Calculated properties

Crystal	Space group	Case	Functional	Remark	Result
BiGa4In(11-20) slab	No. 191	11.8 Å film	PBEsol	-	workfunction 4.2 eV
Pt2MoSi3	No. 26	substitutional palladium impurity at the platinum site (Pd(Pt)) (10-fold site), 1 in 8	LDA	-	DOS within ~0.4 eV of E_F 0.228 states/eV per atom
potassium hexachloroniobate(IV) (K2NbCl6)	No. 164	neutral native niobium interstitial (Nb(i)), 27-atom cell	rVV10	-	DOS within ~0.4 eV of E_F 0.587 states/eV per atom
InHg2AgS4	No. 121	substitutional bismuth impurity at the mercury site (Bi(Hg)), 1 in 8	r2SCAN	-	calculated width of the largest electronic gap close to E_F 0.614 eV; calculated electronic gap between occupied and empty levels 0.000 eV
W2N3	P63/mmc	-	optB88-vdW	doubtful: it includes the strain energy of another functional's geometry	E_f -0.3 eV/atom
ordered Sr0.2Ca0.8S	No. 12	neutral sulfur vacancy defect (Vac(S)) (next to 5 Ca and 1 Sr), 30-atom cell, from the pure elements	MACE-MPA-0 (machine-learned potential)	-	formation energy 4.6 eV
Al2Zn2La	No. 139	-	r2SCAN+SOC	-	DOS within ~0.4 eV of E_F 0.298 states/eV per atom
In3AgRh2La3	No. 157	-	HSE06	-	DOS within ~0.4 eV of E_F 0.542 states/eV per atom